Computed values

Q: What does rVV10 give for CrRh3 (No. 221)?
A: The E_form is -0.10 eV/atom.

Task: estimate the mTASK result for LaInO3 (No. 194).
Answer: theoretical Eg^dir 4.130 eV